First-principles data

Within r2SCAN+rVV10 with PBEsol's Born charges and ε∞, rutile-type TiO₂ with 3 Ta and 1 Li substituted on the Ti sublattice per 16-formula-unit cell (most stable configuration found, fully relaxed cell, monoclinic Cm, parent rutile axes with a ≤ b, monodomain, constant strain, T = 0 K) (remark: this method missed its lab check; the rutile cell can't hold a distortion that may lower it; functionals disagree on how polar it is; the cell is polar, so this may be a frozen ferroelectric's response; undoped rutile TiO2 comes out much too soft) is found to have a minimum eigenvalue of the total (electronic + ionic) dielectric tensor of 128, a middle principal value of the diagonalised static permittivity tensor of 220 and an ε_static (largest eigenvalue) of 294.
Within LDA, perovskite (SrTiO₃)_8 containing 1 Sr-site Na and 1 Ti-site Ta (one quasirandom supercell, unstressed, monoclinic Cm, pseudocubic a ≤ b ≤ c, single domain at T = 0 K under constant strain) (remark: the same calculation in r2SCAN+rVV10 missed its lab check; a very soft mode makes the permittivity uncertain along one axis; the cell is polar, so this may be a frozen ferroelectric's response; its symmetry isn't settled; omits the quantum motion that keeps real SrTiO3 non-polar) is found to have a minimum eigenvalue of the total (electronic + ionic) dielectric tensor of 116, a middle principal value of the diagonalised static permittivity tensor of 238 and an ε_static (largest eigenvalue) of 248.
Within LDA, the Ruddlesden-Popper form of Sr₄Zr₃O₁₀ (film with 0% biaxial strain in the (001) plane, P21/c symmetry, ideal Ruddlesden-Popper frame with a ≤ b, single-domain state at constant strain and 0 K) (remark: not checked against measurements; the Ruddlesden-Popper cell can't hold tilts that may lower it) is found to have a minimum eigenvalue of the total (electronic + ionic) dielectric tensor of 21.0, a middle principal value of the diagonalised static permittivity tensor of 28.3 and an ε_static (largest eigenvalue) of 32.8.
perovskite BaTiO3 with 1 Mg for Ti and 2 Nb for Ti in 8 formula units (lowest arrangement found, stress-free, space group Cm, pseudocubic axes a ≤ b ≤ c, single domain at 0 K and fixed strain) was studied in PBEsol (remark: the same calculation in r2SCAN+rVV10 missed its lab check; the cell is polar, so this may be a frozen ferroelectric's response), where its minimum eigenvalue of the total (electronic + ionic) dielectric tensor equals 42.2, its middle principal value of the diagonalised static permittivity tensor equals 61.3 and its ε_static (largest eigenvalue) equals 111.